Computed values

Sr2ScS3 in P-3m1 by DFT-r2SCAN => resistivity times mean free path along worst axis 136 ×10⁻¹⁶ Ω m²